DFT results

[r²SCAN with HSE06 band edges] BaNdGaO4 [P212121], O vacancy, site 4a at 0.24 0.45 0.3, in the growth that favours it most (remark: further charges may be stable): formation energy at the VBM for charge state +2 = -5.17 eV, formation energy at the VBM for charge state +1 = -1.69 eV, formation energy at the VBM for charge state 0 = 1.21 eV
[DFT-HSE06] ZrSiO4, Cl migration by the interstitial mechanism, zircon-type, charge -1 (remark: In r2SCAN a form with the displaced host atom further from the guest, or the host further rearranged, lies up to 0.5 eV below the lowest compact form; this method missed its lab check): [0 0 1] migration barrier = 0.07 eV
[r²SCAN+rVV10 with HSE06 band edges] silicon diselenide [No. 140], P replacing Si, at the allowed chemical potentials that minimize its formation energy: formation energy at the VBM for charge state +1 = -0.10 eV, formation energy at the VBM for charge state 0 = 0.96 eV, formation energy at the VBM for charge state -1 = 2.69 eV
[DFT-HSE06] Mg2ZnP2 [P3m1], Li on Mg's site, site 1a at 0 0 0: (0/-1) CTL above the VBM = 0.00 eV, (0/-1) CTL below the CBM = 1.65 eV
[r²SCAN+rVV10 with HSE06 band edges] rock-salt strontium telluride, Te-site vacancy, at the allowed chemical potentials that minimize its formation energy (remark: further charges may be stable): formation energy at the VBM for charge state +2 = -2.47 eV, formation energy at the VBM for charge state +1 = -1.46 eV, formation energy at the VBM for charge state 0 = 0.59 eV
[DFT-r2SCAN] (201) HfN4Y3 surface [No. 65], top layer N, then Y3HfN2: surface formation energy = 1.22 J/m2
[DFT-r2SCAN] (10-10) LaSi10 surface [No. 194], top layer 2 Si, then 2 Si and Si: work function Φ = 4.56 eV
[r²SCAN with HSE06 band edges] Ag2GeS3 [No. 36], P replacing S, 4a site (0, 0.36, 0.83), most favorable growth conditions for the defect (remark: further charges may be stable): formation energy (EF = Eg/2) = 0.50 eV
[r²SCAN with HSE06 band edges] indium antimonate [No. 14], Sn replacing In, at the allowed chemical potentials that minimize its formation energy: formation energy (EF = Eg/2) = -1.33 eV
[DFT-r2SCAN] (100) beta-RuTa surface, top layer a half-occupied layer of Ru, then Ta: out-of-plane displacement of outer ruthenium atoms (positive away from the slab centre) = -0.32 Å
[r²SCAN+rVV10] La6P5 [C2/m], (010) surface, ending in half a plane of La2P over La2P2: work function Φ = 2.37 eV
[DFT-HSE06] Cd0.486Mg0.514Se [F-43m], random alloy: calculated band gap Eg = 2.50 eV
[DFT-r2SCAN] wurtzite gallium nitride [No. 186], As-Ga pair (As_N–Ga_i): metastable (+3/+2) CTL above the VBM = 1.55 eV, metastable (+2/+1) CTL above the VBM = 1.24 eV
[DFT-r2SCAN] Y4Al2O9 [P21/c]: E_f = -3.69 eV/atom
[DFT-r2SCAN] LaCu [Pnma], (100) surface, ending in La over Cu: out-of-plane displacement of outer lanthanum atoms (positive away from the slab centre) = -0.08 Å
[DFT-r2SCAN] aluminum tetraoxycarbide [No. 36], hole trapped by its own lattice distortion: polaron self-trapping energy = 0.84 eV, level energy relative to the VBM (E − E_VBM) = 1.87 eV, lattice deformation energy = 1.03 eV, hopping energy barrier E_hop = 0.38 eV